Simulation summary

AlBN2 in Pmm2
functional: rev-vdW-DF2
average volume per atom: 10.8 Å3/atom